First-principles data

Q: What does HSE06 with spin-orbit coupling give for Li2BiInS4 (space group P2/c)?
A: The difference between the direct and fundamental band gaps (HSE06+SOC) is 0.46 eV and the HSE06 band gap reduction due to spin-orbit coupling is 0.13 eV.

Task: estimate the HSE06+D3 result for Ga(NH3)H3 (space group Pmn21).
Answer: calculated band gap E$_{g}$ 6.2 eV

Task: estimate the phonons alone in PBEsol, at 300 K result for NaNiCuP$_{2}$ (space group I$\bar{4}$m2, tetragonal).
Answer: electron MFP at room temperature 10.3 nm

Task: estimate the a learned potential, which relaxed it where DFT didn't result for Li$_{3}$RhAl$_{2}$ (space group P$\bar{3}$m1, trigonal).
Answer: average atomic volume at the MLIP-relaxed geometry 14.28 Å³ per atom, ML-potential formation energy at its own relaxed geometry -0.431 eV per atom and energy above hull after MLIP-only relaxation 47 meV/atom